a-InGaZnO (In:Ga:Zn = 5:1:3), 96 O atoms, melt-quench model no. 6, without defects by r²SCAN (remark: not checked against measurements; a learned potential made the glass) -> atom-to-atom spread (1σ) of the initial-state O 1s shift 0.26 eV, minimum initial-state O 1s binding energy shift relative to the mean -0.58 eV, maximum initial-state O 1s CLS (site BE minus the atoms' mean BE) 0.65 eV